Formula, Space group, System, Functional, Result
C3HfNbTa, No. 156, "(11-20) plane strained biaxially by +2.4%, remaining dimensions unchanged", DFT-HSE06, DOS within ~0.2 eV of E_F 0.229 states/eV per atom
LaAgSi, I41md, -, DFT-r2SCAN, ΔE_f -0.57 eV per atom